First-principles data

perovskite BaZrO3 supercell of 8 formula units with 1 Zr replaced by Y and another 1 by Nb, most stable of the configurations tested, unstressed P4/m structure | r²SCAN+rVV10 (remark: not checked against measurements) | average Ba bond length: 2.944 Å | smallest nearest-neighbor distance around Ba: 2.767 Å | CN_eff(Ba): 11.4 | Δr_max(Ba) from the ideal site: 0.01 Å | average Zr bond length: 2.102 Å | smallest nearest-neighbor distance around Zr: 2.042 Å
monoclinic (P21/c) Hf0.5Zr0.5O2 with Ba on 3.12% of the cation sites and compensating vacancies on 1.56% of the O sites, clamped to the polar phase's (111) plane at +3% biaxial strain, in its own lowest orientation, one quasi-random Zr16Hf15BaO63 cell | r²SCAN+rVV10 | average bond length of Ba: 2.581 Å
RP-phase Ba4Hf3O10, I4/mmm phase, (001) film, biaxial strain of 0% | r²SCAN+rVV10 (remark: not checked against measurements) | average Ba bond length: 2.900 Å | smallest nearest-neighbor distance around Ba: 2.639 Å | CN_eff(Ba): 10.3 | Δr_max(Ba) from the ideal site: 0.06 Å | average Hf bond length: 2.083 Å | smallest nearest-neighbor distance around Hf: 2.075 Å